- Pd2GeSi in P21/m, +2.25% biaxial strain in the (010) plane, other dimensions held: PBEsol density of states N(E) averaged over approximately E_F ± 0.2 eV 0.284 states/eV per atom, strain energy E_s 14.31 meV/atom, ⟨σ_∥⟩ (tension positive) 6.464 GPa
- InBSb2 in P3m1: r²SCAN+SOC density of states N(E) averaged over approximately E_F ± 0.2 eV 0.193 states/eV per atom, average electron speed at the Fermi level 4.177 10⁵ m/s
- tetragonal NbFePb2O6 in P4/mmm, #123: PBEsol (remark: not the ground state) density of states N(E) averaged over approximately E_F ± 0.2 eV 0.249 states/eV per atom, spin polarization near the Fermi level -46.68 %, highest spin magnetic moment among all atomic sites 3.493 Bohr magnetons [measured: PbFe0.5Nb0.5O3 (alloy, rhombohedral perovskite, R3): ordered moment = 2.55 μB (polycrystal, for Fe, 4.2 K, neutron diffraction)]
- orthorhombic VWO4 in Cmmm, #65, [100] axis strained uniaxially by -1.2%: PBE density of states N(E) averaged over approximately E_F ± 0.2 eV 0.450 states/eV per atom, spin polarization near the Fermi level 63.10 %, highest spin magnetic moment among all atomic sites 1.684 Bohr magnetons, strain energy E_s 2.615 meV/atom, longitudinal stress in uniaxial tension (+) or compression (−) -6.111 GPa